compound  space group  system  theory  remark  result
Sc3MnS6  R3  -  r2SCAN+rVV10  -  density of states within about 0.4 eV of the Fermi level 0.255 states/eV per atom; spin polarisation near the Fermi level 98.32 %; largest spin moment on one atom 3.918 μB
Y8P4Se3  C2/m  neutral P vacancy (site 2 of 3), 30-atom cell  DFT-LDA  -  density of states within about 0.4 eV of the Fermi level 0.452 states/eV per atom
Rh4CuZnGa2  P4/mmm  -  optB86b-vdW  doubtful: the average over energy may be far from the value at the Fermi level itself, and can even change the other way  density of states within about 0.4 eV of the Fermi level 0.642 states/eV per atom
Zr2TiGa2  C2/m  Sc substituting for Ti, 1 in 7  r2SCAN meta-GGA  -  density of states within about 0.4 eV of the Fermi level 0.834 states/eV per atom
YPdGe2  C2/m  -  vdW-DF3-opt1  -  density of states within about 0.4 eV of the Fermi level 0.355 states/eV per atom
PtPdSi  P4/nmm  neutral Pd antisite on the Si site, 24-atom cell  MGGAC  -  density of states within about 0.4 eV of the Fermi level 0.352 states/eV per atom
Sc2IrCu  P4/mmm  neutral Sc antisite on the Ir site, 32-atom cell  optB88-vdW  -  density of states within about 0.4 eV of the Fermi level 0.757 states/eV per atom
Zr2PdAl  P4/mmm  Hf substituting for Zr, 1 in 16  v2-sregTM  -  density of states within about 0.4 eV of the Fermi level 0.765 states/eV per atom
Ba5Al5Si  P-6m2  -  HSE06 hybrid DFT  doubtful  density of states within about 0.4 eV of the Fermi level 0.308 states/eV per atom
CuAl3  P-3m1  -  HSE12s  -  density of states within about 0.4 eV of the Fermi level 0.286 states/eV per atom
In5GaP2Sb4  P1  Sn substituting for In (site 3 of 5), 1 in 10  DFT-LDA  -  density of states within about 0.4 eV of the Fermi level 0.159 states/eV per atom
Ca2IrCuN  P4/mmm  -  r2SCAN meta-GGA  -  density of states within about 0.4 eV of the Fermi level 0.350 states/eV per atom
La2IrGe3  Fmmm  Pd substituting for Ir, 1 in 4  HSE06 hybrid DFT  -  density of states within about 0.4 eV of the Fermi level 0.319 states/eV per atom
PtPd3  I4/mmm  neutral vacant Pd site (site 1 of 2), 32-atom cell  HSE06 hybrid DFT  -  density of states within about 0.4 eV of the Fermi level 1.189 states/eV per atom
MgAg3ZnGa  P21/m  neutral Ga antisite on the Zn site, 36-atom cell  HSE06 hybrid DFT  -  density of states within about 0.4 eV of the Fermi level 0.210 states/eV per atom
Pd3CuZn2  P4/mmm  -  DFT-LDA  -  density of states within about 0.4 eV of the Fermi level 0.284 states/eV per atom